First-principles data

AM05 run on monoclinic bismuth gallium oxide (BiGaO3) [Cm], (001) in-plane biaxial strain of -1% finished: strain energy = 1.958 meV atom⁻¹, avg. in-plane stress (+ = tension) = -2.384 GPa
r2SCAN+D3(BJ) run on Bi2Sb2SSeTe4 [Cm], +1% uniaxial strain along [001] finished: strain energy = 0.541 meV atom⁻¹, tension-positive uniaxial stress = 0.561 GPa
PET-OMat-S (machine-learned potential) run on cubic Cu-Al compound CuAl [Pm-3m], (001) in-plane biaxial strain of +1.6% finished: strain energy = -0.262 meV atom⁻¹, avg. in-plane stress (+ = tension) = -0.140 GPa
PBEsol run on wurtzite MgSe [P63mc], +2.4% biaxial strain in the (10-10) plane finished: strain energy = 5.791 meV atom⁻¹, avg. in-plane stress (+ = tension) = 1.512 GPa
GFN1-xTB (tight binding) run on titanium nitride (TiN), (001) in-plane biaxial strain of +1% finished: strain energy = 2.542 meV atom⁻¹, avg. in-plane stress (+ = tension) = 3.678 GPa
SevenNet-0 (machine-learned potential) run on FeCr2S4 [C2/m], -2.4% biaxial strain in the (001) plane, other dimensions held finished: strain energy = 7.465 meV atom⁻¹, avg. in-plane stress (+ = tension) = -4.044 GPa
AM05 run on LiSrP [P-6m2], +1.2% biaxial strain in the (11-20) plane finished: strain energy = 2.135 meV atom⁻¹, avg. in-plane stress (+ = tension) = 1.181 GPa
rev-vdW-DF2 run on tetragonal Li5 P1 S1 [P4/mmm], +0.8% uniaxial deformation along [001] finished: strain energy = 0.168 meV atom⁻¹, tension-positive uniaxial stress = 0.477 GPa
r2SCAN run on hexagonal barium silver phosphide (BaAgP) [P-6m2], -4.5% strain along the [0001] axis, no transverse cell relaxation finished: strain energy = 16.99 meV atom⁻¹, tension-positive uniaxial stress = -4.585 GPa
Tersoff (force field) run on 33R-SiC, (11-20) in-plane biaxial strain of -1% finished: strain energy = 3.540 meV atom⁻¹, avg. in-plane stress (+ = tension) = -5.889 GPa
SCAN run on ZrRhBi [F-43m], +1% biaxial strain in the (001) plane finished: strain energy = 3.379 meV atom⁻¹, avg. in-plane stress (+ = tension) = 2.421 GPa
PBEsol run on zinc oxide (ZnO), -2.25% biaxial (10-10) strain at constant perpendicular cell length finished: strain energy = 12.32 meV atom⁻¹, avg. in-plane stress (+ = tension) = -7.774 GPa
PET-MAD-S 1.6 (machine-learned potential) run on LaIrAs [I41md], +1% biaxial strain in the (100) plane finished: strain energy = 1.889 meV atom⁻¹, avg. in-plane stress (+ = tension) = 1.375 GPa
PBEsol run on trigonal magnesium cadmium zinc oxide (Mg4CdZnO6) [P-3m1], -0.8% uniaxial deformation along [0001] finished: strain energy = 0.606 meV atom⁻¹, tension-positive uniaxial stress = -2.195 GPa
r2SCAN run on rhombohedral Ca2 S1 Se1 [R-3m], -0.75% uniaxial deformation along [0001] finished: strain energy = 0.394 meV atom⁻¹, tension-positive uniaxial stress = -0.611 GPa
PET-OMAD-S+D3(BJ) (machine-learned potential) run on Al3PAs2 [P63mc], -3% uniaxial strain along [1-100] finished: strain energy = 6.094 meV atom⁻¹, tension-positive uniaxial stress = -3.032 GPa
Tersoff (force field) run on tetragonal beryllium oxide (BeO) [P42/mnm], (110) in-plane biaxial strain of +1% finished: strain energy = 2.135 meV atom⁻¹, avg. in-plane stress (+ = tension) = 3.931 GPa
SevenNet-l3i5 (machine-learned potential) run on tetragonal tin silicide (Sn3Si7) [I-4m2], +3% strain along the [110] axis, no transverse cell relaxation finished: strain energy = 6.822 meV atom⁻¹, tension-positive uniaxial stress = 2.934 GPa
HSE06 run on eta-AuSn4 [Ccce], +1.5% uniaxial strain along [100] (remark: doubtful) finished: strain energy = 0.834 meV atom⁻¹
rev-vdW-DF2 run on 2H-WSe2 [P63/mmc], +1% uniaxial deformation along [11-20] finished: strain energy = 0.950 meV atom⁻¹, tension-positive uniaxial stress = 1.752 GPa
r2SCAN run on trigonal indium gallium nitride (InGaN2) [P3m1], -1% uniaxial deformation along [0001] finished: strain energy = 1.299 meV atom⁻¹, tension-positive uniaxial stress = -2.724 GPa
LDA run on Cd2Hg2ZnSe5 [Cm], +1.5% biaxial strain in the (001) plane finished: strain energy = 1.992 meV atom⁻¹, avg. in-plane stress (+ = tension) = 0.785 GPa
PBEsol run on cubic Li3Sb, +3.6% [110]/[001] shear strain finished: strain energy = 3.478 meV atom⁻¹, tangential stress = 1.813 GPa
SevenNet-l3i5 (machine-learned potential) run on orthorhombic Ca-Zn-Ni compound Ca2ZnNi2 [Immm], (100) in-plane biaxial strain of +1.6% finished: strain energy = 2.389 meV atom⁻¹, avg. in-plane stress (+ = tension) = 1.188 GPa
PBEsol run on RbAu3Si [R3m], +1.5% biaxial strain in the (11-20) plane finished: strain energy = 2.636 meV atom⁻¹, avg. in-plane stress (+ = tension) = 1.179 GPa
r2SCAN+D3(BJ) run on rhombohedral S2 Se2 Te1 Zn5 [R3m], +3% biaxial (10-10) strain at constant perpendicular cell length finished: strain energy = 18.59 meV atom⁻¹, avg. in-plane stress (+ = tension) = 4.198 GPa
SevenNet-l3i5 (machine-learned potential) run on Pb2AlTaO6 [Fm-3m], -1% biaxial strain in the (001) plane finished: strain energy = 2.083 meV atom⁻¹, avg. in-plane stress (+ = tension) = -2.729 GPa
LDA run on tetragonal silver mercury indium selenide (AgHg2InSe4) [I-42m], (001) in-plane biaxial strain of -3% finished: strain energy = 6.836 meV atom⁻¹, avg. in-plane stress (+ = tension) = -1.330 GPa
PBEsol+D3(BJ) run on monoclinic Bi1 Br1 Se1 [P21/m], +2.25% [010]/[100] shear strain finished: strain energy = 0.480 meV atom⁻¹, tangential stress = 0.240 GPa
r2SCAN run on monoclinic yttrium scandium indium nitride (Y3Sc2InN6) [C2/m], +3.6% strain along the [010] axis, no transverse cell relaxation finished: strain energy = 15.32 meV atom⁻¹, tension-positive uniaxial stress = 9.525 GPa
PBEsol run on trigonal LiNbO3, (0001) in-plane biaxial strain of -1% finished: strain energy = 1.767 meV atom⁻¹, avg. in-plane stress (+ = tension) = -2.320 GPa
r2SCAN run on rhombohedral scandium indium aluminum nitride (Sc2InAlN4) [R-3m], (0001) in-plane biaxial strain of -1.5% finished: strain energy = 8.474 meV atom⁻¹, avg. in-plane stress (+ = tension) = -8.111 GPa